DFT results

With RPBE//rev-vdW-DF2, we obtain for CHOH on Ru(0001) with 1.9 chd nm⁻² preadsorbed (1.59 nm² cell, chd: 1,3-cyclohexadiene) (remark: the same calculation in rev-vdW-DF2 missed its lab check on clean surfaces; an adsorbed state may be short-lived; the clean surface's cell may differ in width) a change in adsorption energy from the clean surface (positive if weaker) of 0.16 eV. Calculations on H2 on Mo(321) with 7.2 preadsorbed Cl atoms per nm² (simulation cell of 1.11 nm² in the surface plane) with r2SCAN+rVV10//rev-vdW-DF2 (remark: the same calculation in rev-vdW-DF2 missed its lab check on clean surfaces; it may split as it lands) yield a change in adsorption energy from the clean surface (positive if weaker) of 0.23 eV. With rev-vdW-DF2, we obtain for CH3CH(CH3)OH adsorbed on a (111) rhodium surface already carrying 1.9 acetylacetonate groups per square nanometer (1.57 nm² cell, acac: acetylacetonate) (remark: this method missed its lab check on clean surfaces; the clean surface's cell may differ in width) a change in adsorption energy from the clean surface (positive if weaker) of -0.28 eV. With RPBE//rev-vdW-DF2, we obtain for adsorbed (CH3)2NNH2 on Ir(111) bearing 1.9 preadsorbed 1,1,1,5,5,5-hexafluoroacetylacetonate (hfac) groups per nm² (1.61 nm² cell, hfac: hexafluoroacetylacetonate) (remark: the same calculation in rev-vdW-DF2 missed its lab check on clean surfaces; the clean surface's cell may differ in width) a change in adsorption energy from the clean surface (positive if weaker) of 0.26 eV.